am-Al2O3 with a surface F concentration of 7.2 at./nm², Si atom (bonded to 3 H and N; one of 3 alike) of intact adsorbed trisilylamine, coverage 0.90 per nm²
functional: r²SCAN ΔSCF on r²SCAN+rVV10 geometries
remark: its lab check passed, but had no case like this; one small patch, and a learned potential made the glass; the surface is metastable, as it has a lower form
core-level Si 2p3/2 binding energy (from the vacuum level of the adsorbate-free surface, calibrated to one measured line): 107.91 eV

Mo solutes at the symmetric Σ11 (113)[1-10] tilt boundary in fcc Cu, substituting for Cu, 4.72 solute atoms per nm²
functional: PBEsol + Landauer transport
remark: the same calculation in r2SCAN missed its lab check on pure metals' clean boundaries; what a magnetic solute adds depends strongly on the functional; the functionals differ on the solute's moment; may not be converged; its magnetic state is unsure
specific resistance of one spin channel alone (spin up): 2.27 fΩ m²
specific resistance of one spin channel alone (spin down): 2.27 fΩ m²

a free-standing (101) film of 8 cation layers cut from polar orthorhombic (Pca21) HfO2, polar axis c, in-plane lattice relaxed, with areas as cut, bare, faces named by its polarization as cut
functional: r²SCAN+rVV10
remark: this method missed its lab check; the film left that phase as it relaxed, and what it became depends on the search
change from the bulk in the spacing between cation layers 1 and 2 (counted from the polarization's positive face): -1.5 %
change from the bulk in the spacing between cation layers 2 and 3 (counted from the polarization's positive face): 8.2 %
change from the bulk in the spacing between cation layers 3 and 4 (counted from the polarization's positive face): 9.7 %
change from the bulk in the spacing between cation layers 4 and 5 (counted from the polarization's positive face): 7.3 %
change from the bulk in the spacing between cation layers 5 and 6 (counted from the polarization's positive face): 9.7 %
change from the bulk in the spacing between cation layers 6 and 7 (counted from the polarization's positive face): 8.1 %

gaseous MgO, name: magnesium monoxide
functional: binary-encounter-Bethe (BEB) theory on Hartree-Fock orbitals with an ωB97M-V threshold
remark: not checked against measurements; spin-contaminated
total electron-impact ionization cross section at 50 eV: 4.42 Å²
total electron-impact ionization cross section at 70 eV: 4.42 Å²
total electron-impact ionization cross section at 100 eV: 4.16 Å²
total electron-impact ionization cross section at 200 eV: 3.21 Å²
total electron-impact ionization cross section at 500 eV: 1.86 Å²
total electron-impact ionization cross section at 1000 eV: 1.13 Å²

NH3 adsorbed on Ge(110), with one H on each top Ge atom, coverage 0.74 per nm², intact
functional: r²SCAN+rVV10
remark: not checked against measurements
adsorption energy (negative if bound): -0.16 eV

vitreous Si2N2O, reaction Si-N + HF → Si-F + H-N of one molecule with one Si-N bond, at one 1.75 Å bond picked for a low transition state, with the attacked Si bonded to 4 N, and the leaving N to 3 Si at angles of 115° and 154° to the bond, before the molecule comes
functional: r²SCAN+rVV10
remark: a learned potential made the glass
Bader charge of the attacked Si: 3.10 e
Bader charge of the leaving N: -2.28 e

amorphous-phase InGaZnO4, O atom (neighbours Ga at 1.85 Å (which has 4 O), Zn at 2.07 Å (4 O), In at 2.12 Å (4 O), Zn at 2.38 Å (5 O); 2.14 Å from the defect) at an O vacancy (charge +1; the missing O was bonded to 2 In, 1 Ga and 1 Zn; nearest metals In at 2.1 Å, In at 2.2 Å, Ga at 2.4 Å, Zn at 2.5 Å and In at 3.2 Å)
functional: LAK on r²SCAN geometries
remark: not checked against measurements; a learned potential made the glass; this form is never the stable one in HSE06
isotropic ¹⁷O hyperfine coupling: -67.1 MHz
principal ¹⁷O hyperfine value (smallest in size): -54.7 MHz
principal ¹⁷O hyperfine value (middle in size): -54.8 MHz
principal ¹⁷O hyperfine value (largest in size): -91.8 MHz

Ir(111) with one fcc-bound O atom per four top-layer Ir atoms (2×2 periodicity), surface Ir atom (bonded to O and 9 Ir, and to B of the adsorbate; 1.1 Å below the adsorbate-free surface's top heavy atom) beside intact adsorbed BH3, coverage 0.98 per nm²
functional: r²SCAN+rVV10
remark: at best metastable, as a reacted form is lower
bond length Ir-O: 2.06 Å
shortest bond length Ir-Ir: 2.67 Å
longest bond length Ir-Ir: 2.79 Å
bond length Ir-B (to the adsorbate): 2.06 Å

BHN(C(CH3)(NCH3))(CH3) adsorbed on Rh(111)
functional: rev-vdW-DF2
remark: some starts fell apart, so it may be short-lived
net Bader charge on the adsorbate: -0.09 e
work function change on adsorption (one adsorbate per 1.01 nm²): -1.38 eV
highest harmonic wavenumber of the adsorbate: 3035 cm-1

H3O⁺-mediated hydrolytic rupture of the Ge–N bond of the oxidized germanium nitride surface model Ge(OH)3-NH2 in aqueous acid, 3 further explicit waters, etchant at 1 mol/L, associative path
functional: LC-ωPBE-D3(BJ)/SMD//B3LYP-D4
remark: this method missed its lab check; the change with temperature is unreliable
log10 of the Eyring rate per bond in s⁻¹ (80 °C, 1 mol/L of etchant): 5.8
log10 of the Eyring rate per bond in s⁻¹ (160 °C, 1 mol/L of etchant): 6.4

hydrogenated amorphous silicon carbide (SiC:H) with 42% H (modelled as Si40C44H60), reaction Si-Si + HF → Si-F + H-Si of one molecule with one Si-Si bond, at one 2.49 Å bond picked for a low product, with the attacked Si bonded to 1 H, 2 C and 1 Si, and the leaving Si to 3 C and 1 Si at angles of 98°, 107° and 135° to the bond
functional: r²SCAN+rVV10
remark: the glass is a bond-switching model
zero-point correction to the energy of the molecule beside the bond before it reacts (relative to the free gas and the empty glass): 0.05 eV
zero-point correction to the transition-state energy (relative to the free gas and the empty glass): -0.03 eV
zero-point correction to the reaction energy (from the free gas and the empty glass): 0.07 eV

SiO2 (amorphous, 4.1 surface OH per nm²), O atom (in ClH2OSi; bonded to H and Si; donating an H bond to O) of the adsorbed product of the step O-SiHCl2* + H2O → O-SiHCl(OH)* + HCl (earlier: SiHCl3 binds at O-H and loses Cl as HCl), coverage 0.69 per nm²
functional: HSE06 ΔSCF on r²SCAN+rVV10 geometries
remark: its lab check passed, but had no case like this; one small patch, and a learned potential made the glass; the surface is metastable, as it has a lower form; the product may have lower forms
core-level O 1s binding energy (from the vacuum level of the adsorbate-free surface, calibrated to one measured line): 538.25 eV
core-level O 1s binding-energy shift (relative to the substrate's own line): 0.08 eV

perovskite CaH3Ni, r2SCAN structure
functional: PBEsol + Boltzmann transport with a constant mean free path
remark: the same calculation in r2SCAN missed its lab check
ordinary weak-field Hall coefficient at 295 K (negative if electron-like): 1.56 ×10⁻¹⁰ m³/C

charge-compensated La/Ce co-doped polar orthorhombic ZrO2 (Pca2_1) with La on 6.25% and Ce on 3.12% of cation sites and vacancies on 1.56% of O sites, stress-free, one quasi-random Zr29La2CeO63 cell
functional: DFT (r2SCAN)
remark: not checked against measurements
Hill bulk modulus: 191 GPa
Hill shear modulus: 91 GPa

Si(100)-p(2×2) (clean, buckled dimers), band of the Hf-Cl stretch of Cl bonded to Hf (the higher in wavenumber of 2 such; one mode per cell) at the reacting site after the step HfCl4 → HfCl3* + Cl*, 1.2 nm² cell
functional: r²SCAN+rVV10
remark: the product may have lower forms
harmonic wavenumber: 392 cm-1

polar o-phase (Pca21) Hf0.5Zr0.5O2 (001) film with 6 layers of metal ions and vacuum on both sides, polar axis c, Hf and Zr in alternate planes, with 2 HCl taken up on each face per 26 Å² cell, faces named by its polarization as cut
functional: r²SCAN+rVV10
remark: not checked against measurements
energy of the crystal that it was cut from relative to the bulk monoclinic (P21/c) phase: 39.3 meV per cation

AlCpCl2 adsorbed on Al-terminated γ-TiAl(110)
functional: optB88-vdW//rev-vdW-DF2
remark: the same calculation in rev-vdW-DF2 missed its lab check
adsorption energy (negative if bound): -2.05 eV
formation energy (against Al(s), CH4(g), HCl(g) and H2(g)): 1.37 eV

TiH3 + H channel of gas-phase TiH4 dissociation
functional: CCSD(T)//ωB97X-D3(BJ)
remark: not checked against measurements
bond dissociation energy at 0 K: 2.38 eV

anatase (TiO2)_8 containing 1 substitutional Sn at Ti positions, (001) film at 0% biaxial strain, space group P-42m
functional: HSE06 on r²SCAN+rVV10 geometries
remark: not checked against measurements
calculated band gap: 3.7 eV

gas-phase dissociative ionization e⁻ + GaMe(hfac) → GaMe + hfac⁺ (rearranged) + 2 e⁻, hfac: hexafluoroacetylacetonato
functional: r²SCAN-D4//ωB97X-D3(BJ)
remark: not checked against measurements
thermochemical threshold energy at 0 K: 13.58 eV

RhSi (Pnma), interstitial Rh
functional: RPBE + transition-state theory with r²SCAN vibrations
remark: the same calculation in r2SCAN missed its lab check on diffusion in compounds
log10 of the defect's own diffusion coefficient in cm²/s at 300 °C (along b): -10.4

Te-doped 4H-SiC (P6₃mc, 1.3×10²¹ cm⁻³, 2.78% of C sites substituted), periodic array of neutral dopants, site beside 4 Si (hexagonal), at the undoped r2SCAN lattice, site symmetry m, no spin-orbit coupling
functional: TASK on r²SCAN geometries
remark: not checked against measurements; another form is close in energy, and other methods may prefer it; one dopant per cell can't show mixed charge states
number of free carriers per dopant in the host's bands: 0.00

oxygen-deficient Mg-doped rutile TiO2 (1 Ti-site Mg and 1 O vacancy in 8 f.u.), lowest arrangement found, (110) film clamped to the lattice of MoO2, space group P1, the ideal rutile cell's axes a ≤ b
functional: DFT (LDA)
remark: not checked against measurements; for one orientation of the dopants; undoped rutile TiO2 comes out much too soft; includes local shifts around the defects
mean polar displacement of Ti along a: 0.023 Å
mean polar displacement of Ti along b: 0.020 Å
mean polar displacement of Ti along c: 0.073 Å

amorphous phase of In-Ga-Zn-O with 3:1:1 cation stoichiometry, O atom (neighbours In at 2.11 Å (which has 6 O), In at 2.13 Å (6 O), In at 2.14 Å (6 O), In at 2.40 Å (6 O)), defect-free, quenched sample 3, 1 eV broadening, energy scale calibrated to ZnO's measured peak
functional: r²SCAN with half a core hole
remark: not checked against measurements; a learned potential made the glass
peak cross-section of the O K-edge absorption (1st of 2 peaks): 1.09 Mb
peak cross-section of the O K-edge absorption (2nd of 2 peaks): 1.15 Mb